Computed values

amorphous HfO2 with 6.7 OH per nm², surface Hf atom (bonded to 6 O, and to O of the adsorbate; 3.2 Å below the adsorbate-free surface's top heavy atom) beside intact adsorbed acetic acid, coverage 0.84 per nm² by r2SCAN ΔSCF on r2SCAN+rVV10 geometries (remark: its lab check passed, but had no case like this; one small patch, and a learned potential made the glass; its calibration, in a metal, may not carry over; less sure for a transition metal in a compound) => Hf 4f7/2 core-level binding energy (CLBE, from the surface's pre-adsorption vacuum level, aligned to one measured peak) 20.91 eV
bare (101̄0) face of AlN, surface Al atom (bonded to 3 N, and to Cl of the adsorbate; level with the adsorbate-free surface's top heavy atom; Al-N 1.78 to 1.90 Å, Al-adsorbate Cl 2.35 Å; one of 2 alike) beside intact adsorbed ZrCl4, adsorbed at a surface density of 1.08 × 10¹⁴ per cm² by PBEsol ΔSCF on r2SCAN+rVV10 geometries (remark: its lab check passed, but had no case like this) => ΔBE(Al 2p3/2) vs. the substrate peak 0.49 eV